1. a 2-atom Cu cluster on Si(111), with one CH3 on each top Si atom, lowest form found, unreacted with the surface: PBEsol (remark: the same calculation in r2SCAN+rVV10 missed its lab check; an atom lies within the surface; may include a change of the surface itself; the lowest form lies wholly beneath the top layer; a much lower form may have been missed; the flat form isn't level) energy per atom to break the cluster up completely into isolated adatoms on the surface 0.02 eV, energy to remove one atom from the cluster as an isolated adatom 0.04 eV, formation energy per atom relative to the bulk metal 1.44 eV, average binding energy per atom of the supported cluster, free-atom reference (positive = bound) 2.64 eV